Calculated properties

Calculations on cobalt carbonate (Cmcm, no. 63) with r2SCAN+U yield an elastic stiffness constant C44 of 110 GPa, an elastic stiffness constant C55 of 20.3 GPa and an elastic stiffness constant C66 of 25.3 GPa.

With r2SCAN, we obtain for Cu2GeTeSe2 (Imm2, no. 44) an elastic stiffness constant C11 of 105 GPa, an elastic stiffness constant C12 of 29.1 GPa, an elastic stiffness constant C13 of 53.1 GPa, an elastic stiffness constant C22 of 115 GPa, an elastic stiffness constant C23 of 47.6 GPa and an elastic stiffness constant C33 of 88.9 GPa.

With r2SCAN, we obtain for TaPd6Cu (P4/mmm, no. 123) an elastic stiffness constant C11 of 247 GPa, an elastic stiffness constant C12 of 170 GPa, an elastic stiffness constant C13 of 167 GPa, an elastic stiffness constant C33 of 240 GPa, an elastic stiffness constant C44 of 103 GPa and an elastic stiffness constant C66 of 104 GPa.

With r2SCAN, we obtain for Ti20Si12C (P2/m, no. 10) an elastic stiffness constant C44 of 103 GPa, an elastic stiffness constant C55 of 110 GPa, an elastic stiffness constant C66 of 109 GPa, an elastic stiffness constant C15 of -0.8 GPa, an elastic stiffness constant C25 of 6.7 GPa and an elastic stiffness constant C35 of -6.3 GPa.

Calculations on ilmenite potassium metaantimonate with r2SCAN yield an elastic stiffness constant C11 of 182 GPa, an elastic stiffness constant C12 of 85.3 GPa, an elastic stiffness constant C13 of 29.6 GPa, an elastic stiffness constant C33 of 96.5 GPa, an elastic stiffness constant C44 of 25.7 GPa and an elastic stiffness constant C14 of 5.4 GPa.

Calculations on SmPd2Ga (Pnma) with r2SCAN yield an elastic stiffness constant C11 of 135 GPa, an elastic stiffness constant C12 of 108 GPa, an elastic stiffness constant C13 of 90.2 GPa, an elastic stiffness constant C22 of 189 GPa, an elastic stiffness constant C23 of 83.6 GPa and an elastic stiffness constant C33 of 149 GPa.

With r2SCAN, we obtain for SrLa2Sc2O7 (I4/mmm, no. 139) an elastic stiffness constant C11 of 256 GPa, an elastic stiffness constant C12 of 75.6 GPa, an elastic stiffness constant C13 of 104 GPa, an elastic stiffness constant C33 of 257 GPa, an elastic stiffness constant C44 of 73.5 GPa and an elastic stiffness constant C66 of 72.2 GPa.

Calculations on Ca2Au7Al3 (P2/m, no. 10) with r2SCAN yield an elastic stiffness constant C46 of -0.3 GPa.

Calculations on NbIr (P21/m, no. 11) with r2SCAN yield an elastic stiffness constant C46 of -34.8 GPa.

Calculations on MgAu2Ga (P63/mmc, no. 194) with r2SCAN yield an elastic stiffness constant C11 of 171 GPa, an elastic stiffness constant C12 of 91.1 GPa, an elastic stiffness constant C13 of 71.8 GPa, an elastic stiffness constant C33 of 156 GPa and an elastic stiffness constant C44 of 37.4 GPa.

Calculations on RhSbP (P21/c, no. 14) with r2SCAN yield an elastic stiffness constant C11 of 269 GPa, an elastic stiffness constant C12 of 73.9 GPa, an elastic stiffness constant C13 of 76.4 GPa, an elastic stiffness constant C22 of 325 GPa, an elastic stiffness constant C23 of 65.5 GPa and an elastic stiffness constant C33 of 274 GPa.

Calculations on BaRu2Ga3 (Cmcm, no. 63) with r2SCAN yield an elastic stiffness constant C11 of 122 GPa, an elastic stiffness constant C12 of 60.0 GPa, an elastic stiffness constant C13 of 70.1 GPa, an elastic stiffness constant C22 of 132 GPa, an elastic stiffness constant C23 of 120 GPa and an elastic stiffness constant C33 of 158 GPa.